Computed values

## (10-16) Fe₇Ni₂ surface in P-3m1
r2SCAN results
surface energy per unit area: 2.56 J m-2

## (110) ZrSiO₄ surface in I4₁/amd
r2SCAN results
surface energy per unit area: 1.41 J m-2

## (01-18) ordered Hf₀.₈Zr₀.₂N surface in R3m
r2SCAN results
surface energy per unit area: 1.94 J m-2

## (112) RbReO₄ surface in I4₁/a
r2SCAN results
surface energy per unit area: 0.19 J m-2

## (100) ordered Mg₀.₇₅Cd₀.₂₅Te surface in P-4m2
r2SCAN+rVV10 results
surface energy per unit area: 0.45 J m-2

## cristobalite-type BAsO4 in I-4, (100) surface
r2SCAN results
surface energy per unit area: 0.66 J m-2

## CsTe4 in P21/c, (001) surface
r2SCAN results
surface energy per unit area: 0.13 J m-2

## NdRu2B2 in Fddd, (010) surface
r2SCAN results
surface energy per unit area: 2.07 J m-2

## (010) ordered Ta₀.₇₅Nb₀.₂₅C surface in Cmmm
r2SCAN results
surface energy per unit area: 1.61 J m-2

## (111) La₂InO surface in Cmcm
r2SCAN results
surface energy per unit area: 0.71 J m-2

## (10-14) Bi₁₀Te₃ surface in R-3m
r2SCAN+D4 results
surface energy per unit area: 0.45 J m-2

## Mn2Fe5Al in I4/mmm, (114) surface
r2SCAN results
surface energy per unit area: 2.15 J m-2